TiNbGe$_4$ [#22], v$_{\mathrm{Nb}}$ (q = 0) defect, 36-atom supercell, referenced to the pure elements / DFT-PBEsol / formation energy: 2.70 eV
Mn3P2 [C2/m], neutral Mn vacancy (11-fold site), 30-atom cell, P-rich / PET-OMat-S (machine-learned potential) / formation energy: 0.31 eV